SiO$_2$(101) surface in the α-cristobalite phase with a silanol number of 4.9 OH/nm² (single silanols), etch step (*O)3Si(OCH3) + HF(g) → (*O)3SiF + CH3OH(g) (HF replacing OCH3), in-plane cell area of 1.63 nm² | RPBE//r2SCAN+rVV10 (remark: r2SCAN+rVV10 missed its lab check on barriers) | activation barrier (from the adsorbed state): 1.37 eV | transition-state energy (relative to the separated reactants): 0.94 eV | reverse barrier (from the adsorbed products): 1.72 eV
slab of Si(110) whose top-layer atoms are each capped with one H, etch step (*Si)(*SiH)2Si(OH) + H2O(g) → (*SiH)2Si(OH)2 + *SiH (H2O breaking the Si-Si back bond), in-plane cell area of 1.25 nm² | rev-vdW-DF2//r2SCAN+rVV10 (remark: r2SCAN+rVV10 missed its lab check on barriers) | activation barrier (from the adsorbed state): 1.44 eV | transition-state energy (relative to the separated reactants): 1.06 eV | reverse barrier: 1.51 eV